Computed values

Compound & Space group & Case & Method & Mean distance from Si to 3 O neighbours (for the defect's Si) [Å] \\
\hline
monoclinic HfO2 & P21/c, monoclinic & complex formed by interstitial Cu and a Si dopant on a Hf site (Cu_{i}–Si_{Hf}), C1 geometry, q = 0 & RPBE at r²SCAN's lattice & 1.662 \\
monoclinic ZrO2 & P21/c & Nb on Zr's site next to Si on Zr's site, charge +1, C1 symmetry & RPBE at r²SCAN's lattice & 1.672 \\